Simulation summary

DFT-r2SCAN predicts that Mnᵢ in silicon (in the most stable geometry along its diffusion pathway) (remark: this method missed its lab check) has a lowest principal value of the elastic dipole tensor for q = +1, EF = E_VBM (positive = expansive) of 3.0 eV, a middle of the three eigenvalues of the elastic dipole P, charge state q = +1, Fermi level pinned at the VBM, P > 0 for expansion of 3.6 eV and a maximum principal elastic dipole, charge +1, EF − E_VBM = 0 (positive for expansion) of 3.6 eV.
DFT-HSE06 gives C on Si's site next to O on C's site in 4H-SiC (P63mc) (in its lowest form at each charge) (remark: not checked against measurements) a lowest principal value of the elastic dipole tensor for q = +1, EF = E_VBM (positive = expansive) of -23.1 eV, a middle of the three eigenvalues of the elastic dipole P, charge state q = +1, Fermi level pinned at the VBM, P > 0 for expansion of -17.1 eV and a maximum principal elastic dipole, charge +1, EF − E_VBM = 0 (positive for expansion) of 5.4 eV.
DFT-HSE06 gives a nearest-neighbor Hᵢ–Cᵢ pair in cubic diamond (carbon) (most stable geometry for each charge state) a lowest principal value of the elastic dipole tensor for q = -1, EF = E_VBM (positive = expansive) of 19.2 eV, a middle of the three eigenvalues of the elastic dipole P, charge state q = -1, Fermi level pinned at the VBM, P > 0 for expansion of 22.0 eV and a maximum principal elastic dipole, charge -1, EF − E_VBM = 0 (positive for expansion) of 71.0 eV.
DFT-r2SCAN predicts that Ruᵢ in baddeleyite (zirconia) (in the most stable geometry along its diffusion pathway) (remark: a rival form or path lies close; the supercell may bias an open shell's anisotropy; not checked against measurements) has a lowest principal value of the elastic dipole tensor for q = +4, EF = E_VBM (positive = expansive) of -3.0 eV, a middle of the three eigenvalues of the elastic dipole P, charge state q = +4, Fermi level pinned at the VBM, P > 0 for expansion of 14.9 eV and a maximum principal elastic dipole, charge +4, EF − E_VBM = 0 (positive for expansion) of 27.6 eV.
DD-r2SCAN predicts that Pt_Ga in β-gallium oxide (C2/m, No. 12) (most stable geometry for each charge state) (remark: not checked against measurements) has a lowest principal value of the elastic dipole tensor for q = +1, EF = E_VBM (positive = expansive) of 2.0 eV, a middle of the three eigenvalues of the elastic dipole P, charge state q = +1, Fermi level pinned at the VBM, P > 0 for expansion of 4.2 eV and a maximum principal elastic dipole, charge +1, EF − E_VBM = 0 (positive for expansion) of 4.5 eV.
DD-r2SCAN predicts that Sc_Hf in baddeleyite-type hafnium oxide (most stable geometry for each charge state) (remark: not checked against measurements) has a lowest principal value of the elastic dipole tensor for q = -1, EF = E_VBM (positive = expansive) of -1.1 eV, a middle of the three eigenvalues of the elastic dipole P, charge state q = -1, Fermi level pinned at the VBM, P > 0 for expansion of -0.1 eV and a maximum principal elastic dipole, charge -1, EF − E_VBM = 0 (positive for expansion) of 4.1 eV.
DD-r2SCAN gives Si_P in indium phosphide (most stable geometry for each charge state) a lowest principal elastic dipole moment at charge 0 (positive sign: defect expands the lattice) of -1.4 eV, an intermediate principal elastic dipole component, charge 0 (sign convention: positive = expansive) of 4.0 eV and a P1 in the 0 charge state (elastic dipole principal values ordered P1 ≥ P2 ≥ P3, positive for dilatation of the crystal) of 4.0 eV.
DFT-HSE06 predicts that interstitial Cr in wurtzite AlN (P63mc) (in the lowest form on its migration path) (remark: the supercell may bias an open shell's anisotropy; not checked against measurements) has a lowest principal elastic dipole moment at charge 0 (positive sign: defect expands the lattice) of 3.3 eV, an intermediate principal elastic dipole component, charge 0 (sign convention: positive = expansive) of 14.5 eV and a P1 in the 0 charge state (elastic dipole principal values ordered P1 ≥ P2 ≥ P3, positive for dilatation of the crystal) of 14.5 eV.
DFT-r2SCAN gives a nearest-neighbor Oᵢ–Al_Ga pair in IGZO (P2/m, No. 10) (ordered-cation model, ground-state structure for each q) (remark: not checked against measurements) a lowest principal elastic dipole moment at charge 0 (positive sign: defect expands the lattice) of 3.2 eV, an intermediate principal elastic dipole component, charge 0 (sign convention: positive = expansive) of 3.4 eV and a P1 in the 0 charge state (elastic dipole principal values ordered P1 ≥ P2 ≥ P3, positive for dilatation of the crystal) of 13.5 eV.
DFT-r2SCAN gives Ag_Al in sapphire (alumina) (most stable geometry for each charge state) (remark: the supercell may bias an open shell's anisotropy; not checked against measurements) a lowest principal value of the elastic dipole tensor for q = -1, EF = E_VBM (positive = expansive) of 10.7 eV, a middle of the three eigenvalues of the elastic dipole P, charge state q = -1, Fermi level pinned at the VBM, P > 0 for expansion of 21.3 eV and a maximum principal elastic dipole, charge -1, EF − E_VBM = 0 (positive for expansion) of 25.5 eV.
HSEsol predicts that B on Si's site next to P on Si's site in alpha-quartz SiO2 (P3221) (in its lowest form at each charge) (remark: not checked against measurements) has a lowest principal elastic dipole moment at charge 0 (positive sign: defect expands the lattice) of -6.2 eV, an intermediate principal elastic dipole component, charge 0 (sign convention: positive = expansive) of -4.0 eV and a P1 in the 0 charge state (elastic dipole principal values ordered P1 ≥ P2 ≥ P3, positive for dilatation of the crystal) of 0.7 eV.
DFT-HSE06 gives P on N's site next to a vacancy of N in wurtzite GaN (P63mc) (in the lowest form on its migration path) (remark: a rival form or path lies close; not checked against measurements) a lowest principal value of the elastic dipole tensor for q = +1, EF = E_VBM (positive = expansive) of 12.8 eV, a middle of the three eigenvalues of the elastic dipole P, charge state q = +1, Fermi level pinned at the VBM, P > 0 for expansion of 17.8 eV and a maximum principal elastic dipole, charge +1, EF − E_VBM = 0 (positive for expansion) of 18.7 eV.
DFT-HSE06 gives a Cu atom occupying a B lattice site in zinc-blende BN (most stable configuration of each charge state) (remark: not checked against measurements) a lowest principal elastic dipole moment at charge 0 (positive sign: defect expands the lattice) of 17.8 eV, an intermediate principal elastic dipole component, charge 0 (sign convention: positive = expansive) of 18.7 eV and a P1 in the 0 charge state (elastic dipole principal values ordered P1 ≥ P2 ≥ P3, positive for dilatation of the crystal) of 29.4 eV.
DFT-r2SCAN gives C_O in bixbyite indium oxide (most stable geometry for each charge state) (remark: not checked against measurements) a lowest principal value of the elastic dipole tensor for q = +2, EF = E_VBM (positive = expansive) of 10.8 eV, a middle of the three eigenvalues of the elastic dipole P, charge state q = +2, Fermi level pinned at the VBM, P > 0 for expansion of 18.3 eV and a maximum principal elastic dipole, charge +2, EF − E_VBM = 0 (positive for expansion) of 20.3 eV.
DFT-HSE06 gives Ag on Si's site in zinc-blende SiGe (F-43m) (an ordered alloy, in its lowest form at each charge) (remark: the spin is unsure; not checked against measurements) a lowest principal value of the elastic dipole tensor for q = +1, EF = E_VBM (positive = expansive) of -0.9 eV, a middle of the three eigenvalues of the elastic dipole P, charge state q = +1, Fermi level pinned at the VBM, P > 0 for expansion of 6.9 eV and a maximum principal elastic dipole, charge +1, EF − E_VBM = 0 (positive for expansion) of 6.9 eV.
RPBE predicts that Sn on Ru's site next to a vacancy of Ru in hcp Ru (P63/mmc) (in the lowest form on its migration path) (remark: a rival form or path lies close; the same calculation in PBEsol missed its lab check) has a lowest principal value of the force dipole tensor (positive when it dilates the crystal) of 2.1 eV, an intermediate eigenvalue of the elastic dipole tensor (positive for lattice expansion) of 2.5 eV and a largest eigenvalue of the defect force-dipole tensor (positive when the defect expands the lattice) of 8.0 eV.